How well do first-principles methods describe Zr3Bi (Pm-3n)?

### Superconducting temperature
| source | value | notes |
|---|---|---|
| measured | 3.4 K | A15 |
| isotropic Eliashberg theory in PBEsol | 12.1 K | calculated |
| anisotropic Eliashberg theory in PBEsol | 12.1 K | calculated |

### Band gap
| source | value | notes |
|---|---|---|
| measured | 0 eV | A15, a metal, no gap |
| r2SCAN | 0.00 eV | calculated |
| r2SCAN+rVV10 | 0.00 eV | calculated |